First-principles data

crystal; space group; theory; remark; result
Al2IClBr4; P1; PET-OMat-S+D3(BJ) (machine-learned potential); -; "shear modulus (Hill average) 9.89 GPa; Young's modulus (Hill average) 24.92 GPa; Poisson's ratio (Hill average) 0.260"
tetragonal yttrium iridium rhodium carbide YIrRh2C; P4/mmm, #123; PBEsol; -; "shear modulus (Hill average) 86.38 GPa; Young's modulus (Hill average) 230.5 GPa; elastic constant C11 321.6 GPa; elastic constant C12 182.0 GPa; elastic constant C13 164.5 GPa; elastic constant C33 428.7 GPa"
rhombohedral ordered In0.4Al0.6As0.4Sb0.6; R3m, #160; PBEsol; -; "shear modulus (Hill average) 28.04 GPa; Young's modulus (Hill average) 71.79 GPa; elastic constant C11 97.31 GPa; elastic constant C12 35.59 GPa; elastic constant C13 30.12 GPa"
TaGeSb; P4/nmm; PET-OMat-S (machine-learned potential); -; "shear modulus (Hill average) 71.87 GPa; Young's modulus (Hill average) 181.3 GPa; elastic constant C11 178.5 GPa; elastic constant C12 108.6 GPa; elastic constant C13 73.50 GPa; elastic constant C33 279.1 GPa"
rhombohedral ordered Sn0.6Ge0.2Si0.2; R3m, #160; PBEsol; -; "shear modulus (Hill average) 28.21 GPa; Young's modulus (Hill average) 71.69 GPa; elastic constant C11 92.35 GPa; elastic constant C12 34.33 GPa; elastic constant C13 29.01 GPa; elastic constant C33 99.39 GPa"
cubic ScZrMn4 intermetallic; F-43m, #216; SevenNet-l3i5 (machine-learned potential); -; "shear modulus (Hill average) 29.81 GPa; Young's modulus (Hill average) 84.54 GPa; elastic constant C11 190.2 GPa; elastic constant C12 162.9 GPa; elastic constant C44 49.95 GPa; Poisson's ratio (Hill average) 0.418"
rhombohedral lanthanum iridium germanide La2Ir3Ge; R-3m, #166; PET-OMat-S (machine-learned potential); -; "shear modulus (Hill average) 37.20 GPa; Young's modulus (Hill average) 102.9 GPa; elastic constant C11 235.2 GPa; elastic constant C12 85.90 GPa; elastic constant C13 108.1 GPa; elastic constant C33 241.4 GPa"
monoclinic Zn2Sn2BiP2As; C2, #5; r2SCAN; -; "shear modulus (Hill average) 33.17 GPa; Young's modulus (Hill average) 83.91 GPa; highest zone-centre vibration of the computed cell 308.8 cm⁻¹; energy of mixing from Zn2Sn2P3As and Zn2Sn2Bi3As in the C2 structure 40.73 meV/atom; Poisson's ratio (Hill average) 0.265; longitudinal speed of sound in a polycrystal 4.253 km/s"
orthorhombic francium silver titanium telluride Fr2Ag2TiTe4; C222, #21; PBEsol; -; "shear modulus (Hill average) 12.33 GPa; Young's modulus (Hill average) 31.20 GPa; highest zone-centre vibration of the computed cell 274.9 cm⁻¹; Poisson's ratio (Hill average) 0.266; longitudinal speed of sound in a polycrystal 2.450 km/s; transverse speed of sound in a polycrystal 1.384 km/s"
CdPbTe2; R-3m; PBEsol; -; "shear modulus (Hill average) 19.94 GPa; Young's modulus (Hill average) 52.78 GPa; elastic constant C11 75.07 GPa; elastic constant C12 35.37 GPa; elastic constant C13 39.87 GPa; elastic constant C33 68.37 GPa"
tetragonal magnesium silver phosphide MgAgP; P4/nmm, #129; r2SCAN; -; "shear modulus (Hill average) 37.46 GPa; Young's modulus (Hill average) 98.18 GPa; elastic constant C11 145.2 GPa; elastic constant C12 41.54 GPa; elastic constant C13 67.28 GPa; elastic constant C33 135.2 GPa"
orthorhombic ordered RhCd0.5Zn1.5; Cmmm, #65; SevenNet-l3i5 (machine-learned potential); doubtful: it relaxed to a cell whose proportions differ from the given one's by over 8%; "shear modulus (Hill average) 29.75 GPa; Young's modulus (Hill average) 82.85 GPa; Poisson's ratio (Hill average) 0.393; longitudinal speed of sound in a polycrystal 4.214 km/s; transverse speed of sound in a polycrystal 1.772 km/s; elastic Debye temperature 241.8 K"